DFT results

1. MgZr2O5 (Cmcm, No. 63): rigid-ion Morse (force field) (remark: without LO-TO splitting) maximum zone-center phonon frequency (no LO-TO splitting) 899 1/cm
2. Pt2GaSb (Pmn2_1, No. 31), +2.4% equibiaxial strain in (001), other strain components zero: PET-OMAD-S (machine-learned potential) ΔE vs. the undeformed cell 19.02 meV/atom, average in-plane stress (tensile positive) 6.728 GPa